PBEsol+SOC predicts that La2O3-type U$_{2}$N$_{3}$(0001) surface (17.0 Å film) has a work function of 4.03 eV. PBEsol gives a (110) surface slab of VIr$_{8}$ (about 11 Å thick ({100} on the underlying cubic axes), with Co for the outermost Ir) a work function of 4.46 eV.